| formula | space group | system | method | average volume per atom [A^3/atom] |
|---|---|---|---|---|
| Na2AgCuO4 | Amm2, orthorhombic | biaxial ε∥ = +1.5%, (100) plane | PBE | 15 |